DFT results

formula, space group, case, method, remark, result
LaFeO3, Imma, "+1.6% biaxial strain in the (001) plane, other dimensions held", SevenNet-l3i5 (machine-learned potential), -, strain energy Es 6.432 meV atom⁻¹; mean in-plane normal stress in the tension-positive convention 5.005 GPa
tetragonal Sc₂Pd₂Pb intermetallic, P4/mbm, +1.5% biaxial strain in the (110) plane, r²SCAN, doubtful, strain energy Es 3.952 meV atom⁻¹
monoclinic Na₃CrH₆ (sodium chromium hydride), C2/m, "-1.5% biaxial strain in the (001) plane, other dimensions held", SevenNet-l3i5 (machine-learned potential), -, strain energy Es 1.017 meV atom⁻¹; mean in-plane normal stress in the tension-positive convention -0.979 GPa
In2Si2O7, C2/m, +2% uniaxial strain along [001], MACE-MPA-0 (machine-learned potential), -, strain energy Es 1.977 meV atom⁻¹; uniaxial stress σ (positive in tension) 2.608 GPa
TaNbAu8Ag2, P4/mmm, +0.75% uniaxial strain along [001], PBEsol, doubtful, strain energy Es 0.142 meV atom⁻¹
orthorhombic La₂Au₄Zn₂AlGa, C222, +5.4% shear strain between [100] and [010], r2SCAN+SOC, -, strain energy Es 6.667 meV atom⁻¹; shear stress σs 1.886 GPa
triclinic C₄H₈N₂O₂Se, P-1, -0.5% biaxial strain in the (010) plane, rVV10, -, strain energy Es 0.065 meV atom⁻¹; mean in-plane normal stress in the tension-positive convention -0.143 GPa
NaAgZnSnS4, I-4, +3% biaxial strain in the (100) plane, PBEsol, -, strain energy Es 5.226 meV atom⁻¹; mean in-plane normal stress in the tension-positive convention 1.206 GPa
orthorhombic PtCu₃ intermetallic, Pmm2, -3% uniaxial strain along [010], PET-OMat-S (machine-learned potential), -, strain energy Es 7.562 meV atom⁻¹; uniaxial stress σ (positive in tension) -6.194 GPa
rhombohedral LiCo₂IO₆, R3, +0.75% biaxial strain in the (10-10) plane, CHGNet 0.3.0 (machine-learned potential), "doubtful: the cells may differ in a second way, such as a distortion that only some of them made, so their differences needn't come from the stated change", strain energy Es -13.70 meV atom⁻¹; mean in-plane normal stress in the tension-positive convention -2.234 GPa
hexagonal BaRh₃Zn₂ intermetallic, P6/mmm, -1.2% biaxial strain in the (0001) plane, PBEsol, -, strain energy Es 3.852 meV atom⁻¹; mean in-plane normal stress in the tension-positive convention -2.658 GPa
trigonal In₅AlP₅Sb, P3m1, +1% uniaxial strain along [1-100], vdW-DF2, -, strain energy Es 0.599 meV atom⁻¹; uniaxial stress σ (positive in tension) 0.677 GPa
tetragonal Zr₅Al₃ intermetallic, I4/mcm, "-2.25% uniaxial strain along [001], other dimensions held", PBEsol, -, strain energy Es 6.141 meV atom⁻¹; uniaxial stress σ (positive in tension) -4.371 GPa
hcp elemental magnesium, P6₃/mmc, +1% biaxial strain in the (0001) plane, LDA, "doubtful: the k-mesh, or the interpolation on it, may be too coarse", strain energy Es 0.967 meV atom⁻¹; mean in-plane normal stress in the tension-positive convention 0.775 GPa
InSiTe3, -, "sheet, -3% biaxial strain in its plane", r²SCAN, -, strain energy Es 19.65 meV atom⁻¹; average in-plane stress (tensile positive) -2.540 N/m
tetragonal Cs₂Sr₂PAs, P4mm, -1.5% biaxial strain in the (001) plane, PBEsol, -, strain energy Es 1.955 meV atom⁻¹; mean in-plane normal stress in the tension-positive convention -0.523 GPa
Ga4PAsSb2, Cm, +4.5% shear strain between [001] and [010], r²SCAN, -, strain energy Es 6.691 meV atom⁻¹; shear stress σs 1.907 GPa
orthorhombic WTi₃O₈ (tungsten titanium oxide), Immm, +1.2% biaxial strain in the (001) plane, PBEsol, doubtful, strain energy Es 4.991 meV atom⁻¹; mean in-plane normal stress in the tension-positive convention 6.642 GPa
trigonal lithium hexafluorostannate, P321, "+2% biaxial strain in the (10-10) plane, other dimensions held", MACE-MPA-0 (machine-learned potential), -, strain energy Es 1.809 meV atom⁻¹; mean in-plane normal stress in the tension-positive convention 0.946 GPa
orthorhombic zirconium pentatelluride, Cmcm, -0.75% uniaxial strain along [001], LDA, -, strain energy Es 0.382 meV atom⁻¹; uniaxial stress σ (positive in tension) -0.543 GPa
monoclinic Pb₇STe₆, C2/m, +1% biaxial strain in the (001) plane, SevenNet-0 (machine-learned potential), -, strain energy Es 1.431 meV atom⁻¹; mean in-plane normal stress in the tension-positive convention 0.667 GPa
Sn4GeSi3, Cm, -0.8% biaxial strain in the (001) plane, SevenNet-0 (machine-learned potential), -, strain energy Es 0.643 meV atom⁻¹; mean in-plane normal stress in the tension-positive convention -0.457 GPa
orthorhombic Ba₃SrGe₂O₈, Amm2, +1.5% shear strain between [100] and [010], BEEF-vdW, -, strain energy Es 0.515 meV atom⁻¹; shear stress σs 0.735 GPa
orthorhombic In₃AlP₂Sb₂, Amm2, +1% uniaxial strain along [100], PBEsol, -, strain energy Es 0.632 meV atom⁻¹; uniaxial stress σ (positive in tension) 0.688 GPa
rhombohedral Pb₂TiBiSe₆ (lead titanium bismuth selenide), R-3, -2% biaxial strain in the (0001) plane, SevenNet-l3i5 (machine-learned potential), -, strain energy Es 2.534 meV atom⁻¹; mean in-plane normal stress in the tension-positive convention -0.745 GPa
hexagonal Ba₂TlPCl₂, P-6m2, -1.5% uniaxial strain along [1-100], r²SCAN, -, strain energy Es 0.843 meV atom⁻¹; uniaxial stress σ (positive in tension) -0.452 GPa
orthorhombic Fe₂Pd₃Pt₂Ni intermetallic, Amm2, -1.5% uniaxial strain along [010], r²SCAN, doubtful, strain energy Es 2.576 meV atom⁻¹
monoclinic NbW₂Mo₄ intermetallic, C2/m, -0.8% uniaxial strain along [001], PBEsol, doubtful, strain energy Es 1.061 meV atom⁻¹
tetragonal Fe₅CoNi₂ intermetallic, I4/mmm, +1% biaxial strain in the (001) plane, MEAM (force field), -, strain energy Es 1.224 meV atom⁻¹; mean in-plane normal stress in the tension-positive convention 1.584 GPa
rhombohedral ordered Ga₀.₈Al₀.₂P, R3m, +1.6% biaxial strain in the (0001) plane, PET-OMAD-S+D3(BJ) (machine-learned potential), -, strain energy Es 5.695 meV atom⁻¹; mean in-plane normal stress in the tension-positive convention 2.824 GPa
NaSbV4O12, P-1, +2% biaxial strain in the (001) plane, PBEsol, -, strain energy Es 1.633 meV atom⁻¹; mean in-plane normal stress in the tension-positive convention 1.067 GPa
trigonal Ni₂CuIn₂ intermetallic, P-3m1, +1.5% biaxial strain in the (0001) plane, MACE-MPA-0 (machine-learned potential), -, strain energy Es 3.694 meV atom⁻¹; mean in-plane normal stress in the tension-positive convention 2.383 GPa